Q: What does r²SCAN give for Ag3ZnGa7 (space group C2/m)?
A: The average atomic basin volume of silver from Bader analysis is 19.7 Å3, the average atomic basin volume of zinc from Bader analysis is 15.8 Å3 and the average atomic basin volume of gallium from Bader analysis is 18.2 Å3.